DFT results

GGA-PBEsol run on Li7N2F [#160] finished: cell volume per atom = 9.3 A^3/atom